Computed values

| Compound | Symmetry | System | Method | Remark | Result |
|---|---|---|---|---|---|
| NiCl₂(s) | R-3m | etch reaction NiCl2(s) + 2 CH3COOH(g) → Ni(CH3COO)2(g) + 2 HCl(g) | RPBE//r2SCAN+rVV10 | only r2SCAN+rVV10 has a lab check's verdict; a structure isn't fully relaxed; another spin state is close in energy | overall reaction energy per atom removed 1.26 eV |
| a single Fe adatom on bare NiSi(010), in the setting Pnma, whose b is the shortest axis | - | - | r2SCAN+rVV10 | probably depends on the cell's size; functionals disagree on its spin; the thin slab distorts; the surface is metastable, as it has a lower form | distance to the nearest Si atom (at the easiest hop's saddle) 2.26 Å; height above the clean surface's outermost atom (at the easiest hop's saddle) 1.30 Å; Bader charge (at the easiest hop's saddle) 0.26 e; magnitude of its Hirshfeld spin moment (at the easiest hop's saddle) 3.38 μB |
| polar orthorhombic (Pca21) ZrO2 with Ga on 6.25% of the cation sites and compensating vacancies on 1.56% of the O sites | - | (001) film at 0% biaxial strain, one quasi-random Zr30Ga2O63 cell, uniform polarization reversal with the polar and spacer layers swapping roles | r²SCAN | not checked against measurements | switching barrier 23.4 meV per formula unit; energy of the reversed state relative to the start, with the dopants left in place 18.9 meV per formula unit; spontaneous polarization (half the charge switched along c) 39.5 μC/cm² |
| amorphous Ga-Zn-O with Ga:Zn = 1:5 | - | Zn atom (bonded to 3 O; to 5 O without the defect; 3.60 Å from the defect) at an O vacancy holding one H (charge +1; as H on metal; the missing O was bonded to 2 Ga and 1 Zn; nearest metals Ga at 1.7 Å, Zn at 2.0 Å, Ga at 2.9 Å, Zn at 3.1 Å and Ga at 3.4 Å) | HSE06 on r2SCAN geometries | such values missed their lab check; a learned potential made the glass; the sign means little, as η is near 1 | quadrupole coupling C_Q of ⁶⁷Zn -48.9 MHz |
| 2H-WSe2 | P63/mmc | Mo on W's site next to P on Se's site, 2H polytype, at the measured lattice, charge -1, Cs symmetry, local vibrational mode: the highest of 4 | HSE | - | harmonic wavenumber 396 cm-1 |
| antiparallel bilayer of CdI2-type ZnBr2 in AbC CbA stacking | - | sites lettered from the bottom, anions in capitals | r2SCAN+rVV10 | not checked against measurements | energy relative to AbC AcB stacking 53.67 meV per unit cell; interlayer spacing between the facing atomic planes 3.860 Å |
| amorphous Si₃N₄ with F and NH surface densities of 4.3 and 4.3 nm⁻², respectively | - | etch step (*N)3SiF + CF4(g) → (*N)2SiF2 + *N(CF3) (CF4 breaking the Si-N back bond), at the Si that starts bonded to F at 1.58, N at 1.73, N at 1.77 and N at 1.80 Å, whose 1.73 Å bond breaks, 1.16 nm² cell | r2SCAN+rVV10 | a structure isn't fully relaxed; one patch of a glass that a learned potential made; one site of one small amorphous model; the surface is metastable, as it has a lower form | zero-point correction to the activation barrier (from the adsorbed state) -0.05 eV; zero-point correction to the transition-state energy (relative to the separated reactants) -0.04 eV |
| amorphous Ga-Zn-O with Ga:Zn = 1:2 | - | Zn atom (bonded to 5 O; 3.45 Å from the defect) at an O vacancy (charge +2; the missing O was bonded to 1 Ga and 2 Zn; nearest metals Zn at 1.8 Å, Ga at 1.9 Å, Zn at 2.2 Å, Ga at 3.1 Å and Zn at 3.4 Å) | r²SCAN | not checked against measurements; a learned potential made the glass; includes a lasting rearrangement of the glass; without the cell's charged background, about 0.2 eV higher per unit of positive charge; with the core hole its sign may differ | initial-state Zn 1s binding-energy shift (relative to its element's mean in the defect-free film) 0.07 eV; initial-state Zn 1s binding-energy shift (relative to the same atom without the defect) 0.09 eV |
| atomic Sn incorporated interstitially in silicon-rich a-SiN:H ([H] = 13 at.%) | - | charge 0, mean over cells | r²SCAN | the glass is a bond-switching model | net spin moment (at the transition state of migration) 0.0 μB; distance from Sn to its nearest atom (at the transition state of migration) 2.22 Å; strain energy of the glass (at the transition state of migration) 6.28 eV |
| H-covered Ge(001)-2×1 | - | reaction BCl3(g) + H* → BCl2* + HCl(g) (exchange with a surface group; the two bonds swap partners) at a surface Sn atom next to Ge, 2.56 nm² cell | r2SCAN+rVV10 | not checked against measurements | activation barrier (from the adsorbed state) 1.44 eV; transition-state energy (relative to the separated reactants) 1.03 eV; reverse barrier (from the adsorbed products) 0.66 eV; overall barrier (largest rise from any state to a later one, desorption included) 1.44 eV |
| the aqueous cleavage of the Si-C bond of Si(OH)3-CH2Si(OH)3 (a cluster model of SiC or SiCO) by F⁻ | - | 3 further explicit waters, etchant at 1 mol/L, associative path | ωB97M-V/SMD//B3LYP-D4 | this method missed its lab check | gas-phase electronic part of the Gibbs energy barrier at 25 °C -62.6 kJ/mol; continuum solvation part of the Gibbs energy barrier at 25 °C 104.1 kJ/mol; zero-point part of the Gibbs energy barrier at 25 °C 16.2 kJ/mol; thermal enthalpy part of the Gibbs energy barrier at 25 °C -8.1 kJ/mol; entropic (-TΔS) part of the Gibbs energy barrier at 25 °C 75.6 kJ/mol |
| a bilayer of PtSSe (S-Pt-Se from the bottom) on HfS2 sliding from AbC AcB to AbC BaC stacking | - | sites lettered from the bottom, anions in capitals, strained to a common lattice | LDA | not checked against measurements | peak interlayer shear stress (out of AbC AcB stacking) 422 MPa |
| a free-standing (001) film of 6 cation layers cut from monoclinic (P21/c) Hf0.5Zr0.5O2 | - | Hf and Zr in alternate planes, 2×1 cell, bare, doped with 2 Y for Hf and 1 O vacancy per 53 Å² cell, dopants in the second cation layer at the face with the lower vacuum level before doping | LDA on r2SCAN+rVV10 geometries | not checked against measurements | solution energy (taking up bixbyite Y2O3 and giving off monoclinic HfO2) 0.376 eV per Y; change on doping in the vacuum-level step (face with the higher vacuum level before doping minus face with the lower vacuum level before doping) -0.56 eV |
| bare Ag(111) | - | ordered monolayer of the phosphonic acid C6H7O3P (R-PO(OH)2 → RPO3H* + ½ H2, R = phenyl), 3.47 molecules per nm², 1 per cell | optB88-vdW on rev-vdW-DF2 geometries | not checked against measurements; noisy by about 0.05 eV | work function of the uncoated surface 4.82 eV |
| reaction AlF* → Al* + F* on Al-terminated D023-ZrAl3(110) | - | - | r2SCAN+rVV10//rev-vdW-DF2 | this method puts whole depositions too far uphill | reaction energy (each species adsorbed separately) -0.26 eV |
| carbon | Fd3̄m, no. 227 | vacancy-assisted diffusion of substitutional S on C sites, path: the lowest for long-range travel, charge 0 | HSE | - | migration barrier 8.25 eV |